* the gas-phase dissociative electron attachment e⁻ + Mo(NtBu)(NH2)2 → Mo(NtBu)(NH2) + NH2⁻: B2GP-PLYP-D3(BJ)//ωB97X-D3(BJ) (remark: not checked against measurements; a ground state's spin is unsure) 0 K thermochemical limit for the reaction 2.99 eV
* gas-phase DEA reaction HfOI + e⁻ → HfI⁻ + O: B2GP-PLYP-D3(BJ)//ωB97X-D3(BJ) (remark: not checked against measurements) 0 K thermochemical limit for the reaction 7.02 eV
* the gas-phase ion-pair formation e⁻ + HfCl2Br2 → HfCl2Br⁺ + Br⁻ + e⁻: ωB97M-V//ωB97X-D3(BJ) (remark: not checked against measurements) 0 K thermochemical limit for the reaction 8.93 eV
* gas-phase dissociative electron attachment e⁻ + As(tBu)Cl2 → As(tBu)Cl + Cl⁻: r²SCAN-D4//ωB97X-D3(BJ) (remark: not checked against measurements) 0 K thermochemical limit for the reaction -0.22 eV
* the gas-phase dissociative electron attachment e⁻ + Ru(Me-amd)(CO) → Ru(CO)⁻ + Me-amd, Me-amd: N,N'-dimethylacetamidinato: r²SCAN-D4//ωB97X-D3(BJ) (remark: not checked against measurements) 0 K thermochemical limit for the reaction 2.16 eV
* the gas-phase dissociative ionization e⁻ + Al(OEt)2 → Al(OEt)⁺ + OEt + 2 e⁻: r²SCAN-D4//ωB97X-D3(BJ) (remark: not checked against measurements; a structure keeps a stray imaginary mode) 0 K thermochemical limit for the reaction 11.16 eV
* gas-phase electron-impact dissociative ionization HfCl(NH2)2 + e⁻ → Cl⁺ + Hf(NH2)2 + 2e⁻: ωB97M-V//ωB97X-D3(BJ) (remark: not checked against measurements; the spin-orbit correction may lower a closed shell slightly too much) 0 K thermochemical limit for the reaction 18.14 eV
* gas-phase ion-pair dissociation e⁻ + AlBr3 → AlBr2⁺ + Br⁻ + e⁻: PBE0-D3(BJ)//ωB97X-D3(BJ) (remark: not checked against measurements) 0 K thermochemical limit for the reaction 8.48 eV
* gas-phase dissociative ionization e⁻ + AlCl(OMe) → AlCl + OCH3⁺ (rearranged) + 2 e⁻: CCSD(T)//ωB97X-D3(BJ) (remark: not checked against measurements) 0 K thermochemical limit for the reaction 9.99 eV
* dissociative ionization of gas-phase FeBr2(CO) by electron impact to give FeBr(CO)⁺ + Br + 2e⁻: CCSD(T)//ωB97X-D3(BJ) (remark: not checked against measurements) 0 K thermochemical limit for the reaction 11.10 eV
* gas-phase ion-pair formation e⁻ + Cp → C5H4⁺ (SMILES [C]1C=CC=C1) + H⁻ + e⁻, parent molecule: cyclopentadienyl radical: r²SCAN-D4//ωB97X-D3(BJ) (remark: not checked against measurements) 0 K thermochemical limit for the reaction 12.40 eV
* gas-phase DEA reaction BOBr + e⁻ → BO⁻ + Br: B2GP-PLYP-D3(BJ)//ωB97X-D3(BJ) (remark: not checked against measurements) 0 K thermochemical limit for the reaction 1.90 eV
* gas-phase dissociative electron attachment e⁻ + RuMe4 → RuMe3 + CH3⁻: CCSD(T)//ωB97X-D3(BJ) (remark: not checked against measurements) 0 K thermochemical limit for the reaction 2.63 eV
* gas-phase ion-pair formation e⁻ + Bi(NMe2) → Bi⁺ + NMe2⁻ + e⁻: ωB97M-V//ωB97X-D3(BJ) (remark: not checked against measurements; a ground state's spin is unsure; an atom's spin-orbit lowering may be too small) 0 K thermochemical limit for the reaction 8.31 eV
* the gas-phase dissociative electron attachment e⁻ + MgMeCl → MgMe⁻ + Cl: CCSD(T)//ωB97X-D3(BJ) (remark: not checked against measurements) 0 K thermochemical limit for the reaction 3.99 eV
* gas-phase ion-pair formation e⁻ + Si(NMe2)2(OiPr) → Si(NMe2)2⁺ + OiPr⁻ + e⁻: B2GP-PLYP-D3(BJ)//ωB97X-D3(BJ) (remark: not checked against measurements) 0 K thermochemical limit for the reaction 8.64 eV
* neutral loss of OH on electron ionization of gaseous Te(OH)2 (products: Te(OH)⁺ + OH + 2 e⁻): PBE0-D3(BJ)//ωB97X-D3(BJ) (remark: not checked against measurements) 0 K thermochemical limit for the reaction 11.35 eV
* dissociative ionization of gas-phase TaHF by electron impact to give TaH⁺ + F + 2e⁻: B2GP-PLYP-D3(BJ)//ωB97X-D3(BJ) (remark: not checked against measurements; a ground state's spin is unsure) 0 K thermochemical limit for the reaction 13.56 eV
* the gas-phase dissociative electron attachment e⁻ + GeMe2(iPr) → GeMe(iPr) + CH3⁻: B2GP-PLYP-D3(BJ)//ωB97X-D3(BJ) (remark: not checked against measurements) 0 K thermochemical limit for the reaction 2.14 eV
* electron ionization of gaseous GaBr3(C2H4) with neutral loss of GaBr3 to leave C2H4⁺ and 2 free electrons: B2GP-PLYP-D3(BJ)//ωB97X-D3(BJ) (remark: not checked against measurements) 0 K thermochemical limit for the reaction 10.70 eV
* the gas-phase dissociative electron attachment e⁻ + Zr(NH2) → Zr⁻ + NH2: PBE0-D3(BJ)//ωB97X-D3(BJ) (remark: not checked against measurements; a ground state's spin is unsure; an atom's spin-orbit lowering may be too small) 0 K thermochemical limit for the reaction 3.40 eV
* gas-phase DEA reaction GaHBr + e⁻ → GaBr⁻ + H: r²SCAN-D4//ωB97X-D3(BJ) (remark: not checked against measurements) 0 K thermochemical limit for the reaction 0.71 eV
* gas-phase dissociative electron attachment e⁻ + MoCl3(PMe3) → MoCl2(PMe3)⁻ + Cl: r²SCAN-D4//ωB97X-D3(BJ) (remark: not checked against measurements; a ground state's spin is unsure) 0 K thermochemical limit for the reaction 2.86 eV
* gas-phase ion-pair formation e⁻ + IrCp(SMe2) → IrCp⁻ + Me2S⁺ + e⁻: PBE0-D3(BJ)//ωB97X-D3(BJ) (remark: not checked against measurements; a ground state's spin is unsure) 0 K thermochemical limit for the reaction 9.53 eV